## Se-doped GaAs (F-43m, 8.1×10²⁰ cm⁻³, 3.7% of As sites substituted), periodically repeated neutral dopants, lattice constants fixed at the undoped r2SCAN values, no SOC
r2SCAN results
remark: not checked against measurements; the sampled k-points may miss some valleys
Fermi level referenced to the CBM in the charged, jellium-compensated undoped cell with as many conduction electrons: 0.776 eV

## crystalline Si₃Ge (P-4m2) with 7.5×10²⁰ cm⁻³ of Sb impurities at 2.08% Si-site occupancy, ordered alloy, periodic array of neutral dopants, site beside 2 Si and 2 Ge, at the undoped r2SCAN lattice, site symmetry mm2, no spin-orbit coupling
HSE06 on r²SCAN geometries results
remark: not checked against measurements; another form is close in energy, and other methods may prefer it; the sampled k-points may miss some valleys
Fermi level referenced to the CBM in the charged, jellium-compensated undoped cell with as many conduction electrons: 0.409 eV

## crystalline Si₃Ge (P-4m2) with 2.5×10²⁰ cm⁻³ of Sb impurities at 0.694% Si-site occupancy, ordered alloy, periodic array of neutral dopants, site beside 2 Si and 2 Ge, at the undoped r2SCAN lattice, site symmetry mm2, no spin-orbit coupling
LAK on r²SCAN geometries results
remark: not checked against measurements; another form is close in energy, and other methods may prefer it
ε_F − ε_c for rigid undoped-host bands at matched electron concentration: 0.226 eV
density of states at E_F with the host bands unperturbed and E_F shifted to give the same electron concentration: 2.7e+21 per eV per cm³

## Si-doped β-Ga₂O₃ (C2/m, 4.17% of Ga sites substituted, 1.6×10²¹ cm⁻³), neutral dopants periodically arranged on C_s sites with 4-fold oxygen coordination, undoped lattice constants from r2SCAN, SOC omitted
TASK on r²SCAN geometries results
remark: not checked against measurements
Fermi level referenced to the CBM in the charged, jellium-compensated undoped cell with as many conduction electrons: 1.288 eV

## β-Ga2O3 (C2/m) with H on 1.11% of the O sites (6.3×10²⁰ cm⁻³), periodic array of neutral dopants, site beside 3 Ga (1 of them tetrahedral), at the undoped r2SCAN lattice, site symmetry m, no spin-orbit coupling
TASK on r²SCAN geometries results
remark: not checked against measurements; another form is close in energy, and other methods may prefer it
Fermi level referenced to the CBM in the charged, jellium-compensated undoped cell with as many conduction electrons: 0.776 eV

## GaN (P63mc) with S on 1.39% of the N sites (6.1×10²⁰ cm⁻³), periodic array of neutral dopants, at the undoped r2SCAN lattice, no spin-orbit coupling
TASK on r²SCAN geometries results
remark: not checked against measurements
Fermi level referenced to the CBM in the charged, jellium-compensated undoped cell with as many conduction electrons: 0.947 eV

## Si-doped InP (F-43m, 6.25% of In sites substituted, 1.2×10²¹ cm⁻³), periodic doping, neutral charge state, lattice vectors held at pristine r2SCAN+rVV10 values, SOC off
r2SCAN results
remark: not checked against measurements
ε_F − ε_c for rigid undoped-host bands at matched electron concentration: 1.031 eV
density of states at E_F with the host bands unperturbed and E_F shifted to give the same electron concentration: 7.6e+21 per eV per cm³

## Sb-doped SiGe (F-43m, 6.25% of Ge sites substituted, 1.5×10²¹ cm⁻³), ordered alloy phase, periodic dopants in the neutral charge state, undoped r2SCAN lattice vectors, spin-orbit effects omitted
r2SCAN results
remark: not checked against measurements; the sampled k-points may miss some valleys
Fermi level referenced to the CBM in the charged, jellium-compensated undoped cell with as many conduction electrons: 0.361 eV

## As-substituted 3C-SiC (F-43m, 1.56% of the C sublattice, dopant concentration 7.6×10²⁰ cm⁻³), periodically repeated neutral dopants, lattice constants fixed at the undoped r2SCAN values, no SOC
HSE06 on r²SCAN geometries results
remark: not checked against measurements; the Fermi level is uncertain
E_F − E_CBM: 0.406 eV

## 4H-SiC (P63mc) with Bi on 2.78% of the C sites (1.3×10²¹ cm⁻³), periodic array of neutral dopants, site beside 4 Si (hexagonal), at the undoped r2SCAN lattice, site symmetry 3m, no spin-orbit coupling
TASK on r²SCAN geometries results
remark: not checked against measurements; another form is close in energy, and other methods may prefer it
Fermi level referenced to the CBM in the charged, jellium-compensated undoped cell with as many conduction electrons: 0.433 eV

## 3C-SiC (space group F-43m) doped with 3.0×10²¹ cm⁻³ Bi occupying 6.25% of the C sites, periodically repeated neutral dopants, lattice constants fixed at the undoped r2SCAN values, no SOC
LAK on r²SCAN geometries results
remark: not checked against measurements
Fermi level referenced to the CBM in the charged, jellium-compensated undoped cell with as many conduction electrons: 0.952 eV

## InAs (F-43m) with Ge on 6.25% of the In sites (1.1×10²¹ cm⁻³), periodic array of neutral dopants, at the undoped r2SCAN+rVV10 lattice, no spin-orbit coupling
TASK on r²SCAN geometries results
remark: not checked against measurements; the sampled k-points may miss some valleys
Fermi level referenced to the CBM in the charged, jellium-compensated undoped cell with as many conduction electrons: 1.399 eV

## SnO₂:W (P42/mnm, 4.17% of the Sn sublattice, [W] = 1.1×10²¹ cm⁻³), periodically repeated neutral dopants, lattice constants fixed at the undoped r2SCAN values, no SOC
LAK on r²SCAN geometries results
remark: not checked against measurements; dopant states pin the Fermi level, so the carrier count is an estimate
ε_F − ε_c for rigid undoped-host bands at matched electron concentration: 0.908 eV
density of states at E_F with the host bands unperturbed and E_F shifted to give the same electron concentration: 1.3e+21 per eV per cm³

## Bi-doped SiGe (F-43m, 8.7×10²⁰ cm⁻³, 3.7% of Ge sites substituted), ordered alloy phase, periodic dopants in the neutral charge state, undoped r2SCAN lattice vectors, spin-orbit effects omitted
LAK on r²SCAN geometries results
remark: not checked against measurements
Fermi level referenced to the CBM in the charged, jellium-compensated undoped cell with as many conduction electrons: 0.252 eV

## P-doped Ge (Fd-3m, 3.12 at.% substitutional P, 1.4×10²¹ cm⁻³), periodically doped with neutral impurities, r2SCAN cell parameters from before doping, excluding SOC, CB edge read at the L point
r2SCAN results
remark: not checked against measurements
ε_F − ε_c for rigid undoped-host bands at matched electron concentration: 0.530 eV
density of states at E_F with the host bands unperturbed and E_F shifted to give the same electron concentration: 7.2e+21 per eV per cm³

## Si-doped InAs (F-43m, 2.8×10²⁰ cm⁻³, 1.56% of In sites substituted), periodic doping, neutral charge state, lattice vectors held at pristine r2SCAN+rVV10 values, SOC off
r2SCAN results
remark: not checked against measurements; the Fermi level is uncertain; the sampled k-points may miss some valleys
E_F − E_CBM: 1.201 eV

## Zr-substituted beta-Ga₂O₃ (C2/m, Ga-site fraction 1.67%, dopant concentration 6.3×10²⁰ cm⁻³), ordered array of neutral impurities, 6 nearest-neighbor O, pure host's r2SCAN lattice, spin-orbit coupling neglected
r2SCAN results
remark: not checked against measurements
Fermi level referenced to the CBM in the charged, jellium-compensated undoped cell with as many conduction electrons: 0.840 eV

## Ce-substituted InGaZnO₄ (R3m, 25% of the In sublattice, 3.1×10²¹ cm⁻³), crystalline, Ga and Zn in distinct layers, ordered neutral dopants, lattice constants fixed at pristine r2SCAN values, SOC neglected
TASK on r²SCAN geometries results
remark: not checked against measurements; dopant states pin the Fermi level, so the carrier count is an estimate
ε_F − ε_c for rigid undoped-host bands at matched electron concentration: 0.662 eV
density of states at E_F with the host bands unperturbed and E_F shifted to give the same electron concentration: 1.1e+21 per eV per cm³

## Sb-substituted 3C-SiC (F-43m, 0.926% of the Si sublattice, dopant concentration 4.5×10²⁰ cm⁻³), periodically repeated neutral dopants, lattice constants fixed at the undoped r2SCAN values, no SOC
r2SCAN results
remark: not checked against measurements
E_F − E_CBM: 0.302 eV

## Ta-substituted InGaZnO₄ (R3m, 11.1% of the Ga sublattice, 1.4×10²¹ cm⁻³), crystalline, Ga and Zn in distinct layers, ordered neutral dopants, lattice constants fixed at pristine r2SCAN values, SOC neglected
TASK on r²SCAN geometries results
remark: not checked against measurements
Fermi level referenced to the CBM in the charged, jellium-compensated undoped cell with as many conduction electrons: 1.814 eV

## Hf-doped InGaZnO₄ (R3m, 4% of Ga sites, 4.9×10²⁰ cm⁻³), crystalline, Ga and Zn in distinct layers, ordered neutral dopants, lattice constants fixed at pristine r2SCAN values, SOC neglected
TASK on r²SCAN geometries results
remark: not checked against measurements
Fermi level referenced to the CBM in the charged, jellium-compensated undoped cell with as many conduction electrons: 0.718 eV

## 4H-SiC (P63mc) with Bi on 2.08% of the C sites (1.0×10²¹ cm⁻³), periodic array of neutral dopants, site beside 4 Si (hexagonal), at the undoped r2SCAN lattice, site symmetry 3m, no spin-orbit coupling
HSE06 on r²SCAN geometries results
remark: not checked against measurements; another form is close in energy, and other methods may prefer it
ε_F − ε_c for rigid undoped-host bands at matched electron concentration: 0.329 eV
density of states at E_F with the host bands unperturbed and E_F shifted to give the same electron concentration: 6.5e+21 per eV per cm³

## arsenic-doped 4H-SiC (P6_3mc) containing 1.0×10²¹ cm⁻³ of substitutional As_Si (2.08% of that sublattice), neutral dopants periodically arranged on quasi-cubic sites (4 C neighbors, symmetry 3m), undoped lattice constants from r2SCAN, SOC omitted
TASK on r²SCAN geometries results
remark: not checked against measurements; another form is close in energy, and other methods may prefer it
ε_F − ε_c for rigid undoped-host bands at matched electron concentration: 0.380 eV
density of states at E_F with the host bands unperturbed and E_F shifted to give the same electron concentration: 6.1e+21 per eV per cm³

## Si (Fd-3m) doped with 1.85 at.% substitutional Te (9.2×10²⁰ cm⁻³), periodically repeated neutral dopants, lattice constants fixed at the undoped r2SCAN values, no SOC
TASK on r²SCAN geometries results
remark: not checked against measurements
ε_F − ε_c for rigid undoped-host bands at matched electron concentration: 0.398 eV
density of states at E_F with the host bands unperturbed and E_F shifted to give the same electron concentration: 8.2e+21 per eV per cm³